* Sc4PtGa3 [Pmm2], (110) surface: r²SCAN surface energy γ 1.30 J/m2
* (001) Ti2NbSn surface [Cmcm]: r²SCAN surface energy γ 1.86 J/m2